DFT results

1. diamond (C), Zn substitutional (Zn_C), charge +1, spin 3/2, about Td symmetry, nucleus: C with 4 C at 1.53 to 1.54 Å, 3.72 Å from the atom with the most spin, mean of 12 alike: DD-PBE0 on HSE06 geometries isotropic ¹³C hyperfine coupling a 1.44 MHz, axial ¹³C hyperfine coupling b (A∥ = a + 2b) 0.57 MHz, net spin on the atom (in its Voronoi cell) 0.010 electrons
2. 4H-SiC in P63mc, Sc on Si's site next to Si on C's site, 4H polytype, charge 0, spin 1/2, on the quasi-cubic site of C and the quasi-cubic site of Si, about C3v symmetry, nucleus: C with 4 Si at 1.87 to 1.90 Å, 3.22 Å from the atom with the most spin, mean of 3 alike: DD-PBE0 on HSE06 geometries isotropic ¹³C hyperfine coupling a 11.7 MHz, axial ¹³C hyperfine coupling b (A∥ = a + 2b) 3.47 MHz, net spin on the atom (in its Voronoi cell) 0.033 electrons